rhombohedral B3N2As in R32, rhombohedral; DFT-HSE06; computed E_gap: 1.91 eV